DFT results

1. CeNi4Pb (F-43m): r²SCAN net spin moment 0.15 μB per atom
2. HfBr2F (C2/m): r2SCAN+rVV10 net spin moment 0.00 μB per atom
3. Lu8Te (P-62m): r²SCAN net spin moment 0.00 μB per atom
4. BiAs2Te3I3 (R3): r2SCAN+rVV10 net spin moment 0.00 μB per atom